Simulation summary

PBEsol predicts that a neutral P vacancy (site 1 of 4) in InGa3P3As (space group Cm) (32-atom cell, from the pure elements) has a formation energy of 3.53 eV.
AM05 predicts that the neutral point defect V_Ba (site 2 of 2) in Ba3ScNb2O9 (space group No. 164) (45-atom cell, chemical potentials of the pure elements) (remark: doubtful: it includes the strain energy of another functional's geometry) has a formation energy of 3.00 eV.